Calculated properties

When a neutral missing Ag atom (v_{Ag}) in Ca3Pd2Ag in P4/mmm, #123 (24-atom cell, from the pure elements) is calculated with DFT-HSE06 (remark: doubtful: it includes the strain energy of another functional's geometry), the defect formation energy is 0.6 eV.